DFT results

1. hexagonal Ti2AlC [P63/mmc, No. 194], vacancy-mediated antimony diffusion, on Al's site, paired with a vacancy of Al: DFT (r2SCAN) (remark: not checked against measurements) solute-vacancy binding energy (positive if they attract) 0.28 eV
2. hexagonal NbSi2 [P6222, No. 180], vacancy-mediated germanium diffusion, on Si's site, paired with a vacancy of Si: RPBE on r²SCAN geometries (remark: not checked against measurements) solute-vacancy binding energy (positive if they attract) 0.17 eV